Computed values

According to DFT-LDA, NiRu2Si6 [P-3m1, trigonal] has an E_form of -0.39 eV per atom.
According to DFT (PBEsol), VMg4N4 [P-43m, cubic] (ε_biax = -2.4% in the (001) plane) has a mean atomic volume of 11.7 Å³/atom.
According to DFT (PBEsol), ZnMgSSe [P3m1, trigonal] (ε_biax = +1.2% in the (0001) plane) has a hole effective mass m_h* harmonically averaged over directions of 0.346 m_0, a ΔE vs. the undeformed cell of 1.990 meV per atom and an average of the two in-plane principal stresses (tension taken as positive) of 1.247 GPa.
At the DFT (r2SCAN) level, Ti2AlCuO6 [R3, rhombohedral] (ε_biax = +1.2% in the (0001) plane) shows a mean atomic volume of 9.9 Å³/atom.